Calculated properties

1. GaZn<sub>2</sub>Ti<sub>3</sub> (space group Cmmm, No. 65): PBEsol θ<sub>D</sub> from the mean sound velocity 392.8 K
2. (11-20)-oriented ZnBeMgTe<sub>3</sub> surface (space group P3m1, No. 156), slab thickness = 10.6 Å: MACE-MPA-0 (machine-learned potential) surface energy σ 0.19 J/m2
3. TiNbMo2 (space group Fm-3m): r2SCAN volume 16.2 Å3/atom
4. Pt<sub>5</sub>Se<sub>6</sub>Te<sub>4</sub> (space group P-1, No. 2), As<sub>Se</sub> (site 2 of 3), substitution level 1/12: rev-vdW-DF2 density of states within about 0.4 eV of the Fermi energy 0.345 states/eV per atom
5. Al<sub>3</sub>Tl<sub>6</sub>Ag<sub>2</sub>MgCa<sub>3</sub> (space group F222, No. 22): r2SCAN volume 25.0 Å3/atom
6. Pt<sub>2</sub>Ta<sub>2</sub>Se<sub>5</sub>Te<sub>3</sub> (space group P3m1, No. 156), P<sub>Se</sub> (site 5 of 5), substitution level 1/20: rVV10 density of states within about 0.4 eV of the Fermi energy 0.469 states/eV per atom
7. (001)-oriented NiPt<sub>3</sub>Ta surface (space group C2/c, No. 15), slab thickness = 6.7 Å: HSE12s calculated band gap E<sub>g</sub> 0.00 eV
8. GaIn<sub>2</sub>P<sub>3</sub> (space group Pmm2, No. 25), V<sub>In</sub>[0] (site 1 of 3), 24-atom supercell, elemental reference states: PBEsol (remark: doubtful) defect formation enthalpy ΔH<sub>f</sub> 3.97 eV
9. RhLa<sub>2</sub>Si<sub>3</sub> (space group P6/mmm, No. 191), Ga<sub>Si</sub>, substitution level 1/12: PBEsol density of states within about 0.4 eV of the Fermi energy 0.493 states/eV per atom
10. Sr3STeSe (space group P2/m): r2SCAN θ<sub>D</sub> from the mean sound velocity 264.0 K
11. Zr<sub>4</sub>ScN (space group P-1, No. 2), H<sub>i</sub>[0], 36-atom supercell, elemental reference states: r2SCAN+SOC (remark: doubtful: it includes the strain energy of another functional's geometry) defect formation enthalpy ΔH<sub>f</sub> -1.05 eV
12. AgPdCa<sub>4</sub> (space group P4/mcc, No. 124), Ni<sub>Pd</sub>, substitution level 1/4: HSE06 density of states within about 0.4 eV of the Fermi energy 0.573 states/eV per atom
13. WNi8 (space group I4/mmm), (001) surface, 5.3 Å film: PBEsol calculated band gap E<sub>g</sub> 0.00 eV
14. GaFe<sub>2</sub>Mn (space group Fm-3m, No. 225): PBEsol+SOC (remark: not the ground state) density of states within about 0.2 eV of the Fermi energy 0.432 states/eV per atom, maximum site-projected spin moment 2.333 Bohr magnetons, largest absolute orbital contribution to an atom's magnetic moment 0.009 Bohr magnetons
15. Cd2Ir2Al3Sn (space group Cm): SOGGA formation energy from the elements -0.34 eV per atom
16. Zn<sub>8</sub>Zr<sub>3</sub>Hf (space group P3m1, No. 156), V<sub>Zr</sub>[0] (next to 3 Hf, 12 Zn and 1 Zr), 36-atom supercell, elemental reference states: MS0 (remark: doubtful: it includes the strain energy of another functional's geometry) defect formation enthalpy ΔH<sub>f</sub> 1.86 eV
17. (10-10)-oriented In<sub>3</sub>Pt<sub>2</sub>RhMg<sub>3</sub> surface (space group P-62m, No. 189), slab thickness = 20.0 Å: HSE06 work function Φ 4.12 eV
18. Mo<sub>2</sub>Sn<sub>2</sub>S<sub>5</sub>Se<sub>3</sub> (space group Cm, No. 8), freestanding sheet, N = 2 layers: HISS (remark: doubtful) VBM depth below vacuum 5.80 eV
19. (001)-oriented protactinium tetrachloride surface (space group I4<sub>1</sub>/amd, No. 141), slab thickness = 9.4 Å: HSE06 maximum site-projected spin moment 0.912 Bohr magnetons
20. Fe3Co2 (space group P4/mmm): LDA net magnetic moment μ 2.30 μB per atom
21. In<sub>5</sub>PAsSb<sub>3</sub> (space group Imm2, No. 44), V<sub>In</sub>[0] (site 4 of 5), periodic cell with 30 atoms: SG4 calculated occupied-unoccupied gap 0.000 eV
22. KMnVF6 (space group P312), (11-20) surface, 5.5 Å film: r2SCAN+rVV10 conduction band minimum below the vacuum level 2.90 eV
23. (101)-oriented lanthanum niobate surface (space group I4<sub>1</sub>/a, No. 88), slab thickness = 14.6 Å: r2SCAN surface energy σ 1.03 J/m2
24. (110)-oriented ZnAg<sub>2</sub>La<sub>3</sub> surface (space group P4/mmm, No. 123), slab thickness = 5.3 Å: PET-OMAD-S (machine-learned potential) surface energy σ 0.74 J/m2